Computed values

revTPSS predicts that LaCo3B4O12 (R32, #155) has a conduction-band effective mass of 1.91 m0.
GGA-PBEsol predicts that rutile (TiO2) (biaxial ε∥ = -1.5%, (001) plane) (remark: doubtful) has a conduction-band effective mass of 0.83 m0. In the lab, unstrained TiO2 (anatase, I41/amd) shows an electron mass of 1 m_e (approximate).
GGA-PBEsol gives B-Ta2O5 (C2/c) (+1.5% biaxial strain in the (010) plane) (remark: doubtful) a conduction-band effective mass of 2.18 m0.
LDA gives In3GaSe4 (P3m1, #156) (uniaxial strain ∥ [0001]: +1%) a conduction-band effective mass of 0.07 m0.
GGA-PBEsol gives CdGa2O4 (I-4, #82) a conduction-band effective mass of 0.26 m0.
GGA-PBEsol predicts that In2As3Al3N8 (Pm, #6) has a conduction-band effective mass of 0.43 m0.
vdW-DF-cx predicts that In3Sc2N5 (R-3m) has a conduction-band effective mass of 0.17 m0.
PBE+D3(BJ) predicts that cubic Li3Bi (uniaxial strain ∥ [111]: -2.25%) (remark: doubtful: the gap is so narrow that the bands may be inverted) has a conduction-band effective mass of 0.34 m0.
rSCAN gives wolframite-type ScNbO4 (P2/c, #13) (+2% equibiaxial strain in (001), other strain components zero) a conduction-band effective mass of 1.66 m0.
GLLB-SC predicts that Cd3Hg3Be5ZnS12 (P31m, #157) (biaxial ε∥ = -3%, (0001) plane) has a conduction-band effective mass of 0.22 m0.
GLLB-SC gives Bi2Te2ClI (P3m1, #156) a conduction-band effective mass of 0.26 m0.
rSCAN gives SnSiO4 (P63) a conduction-band effective mass of 0.59 m0.
GLLB-SC predicts that SnPtS4 (P2/m, #10) has a conduction-band effective mass of 0.49 m0.
LDA gives GaAl2AsSb2 (Imm2, #44) a conduction-band effective mass of 0.15 m0.
r2SCAN+D3(BJ)-ATM predicts that YScSi2O7 (C2, #5) (+3.6% equibiaxial strain in (001), other strain components zero) has a conduction-band effective mass of 2.31 m0.
GGA-PBEsol gives RbAuSe (Cmcm, #63) (biaxial ε∥ = +1.6%, (100) plane) a conduction-band effective mass of 0.39 m0.
GGA-PBE predicts that InGaAl4Sb6 (P3m1, #156) has a conduction-band effective mass of 0.06 m0.
GLLB-SC predicts that Mg2STe (P4/mmm, #123) (P = 4 GPa) has a conduction-band effective mass of 0.31 m0.
rSCAN predicts that ScSi2TaO8 (I-4m2, #119) (biaxial ε∥ = -0.75%, (110) plane) has a conduction-band effective mass of 1.73 m0.
r²SCAN predicts that HfZrTi2O8 (C222, #21) (remark: doubtful) has a conduction-band effective mass of 0.83 m0.
GGA-PBEsol gives HfSiO4 (P-6m2, #187) (biaxial ε∥ = -3%, (0001) plane) a conduction-band effective mass of 0.68 m0.
r²SCAN gives GeSi3O8 (Immm, #71) (+1.5% shear, axes [010] and [001]) a conduction-band effective mass of 0.40 m0.
GGA-PBE gives Ga5P2As2Sb (I-4m2, #119) a conduction-band effective mass of 0.05 m0.
PBE+D3(BJ) predicts that Al4AsSb3 (I-42m, #121) has a conduction-band effective mass of 0.18 m0.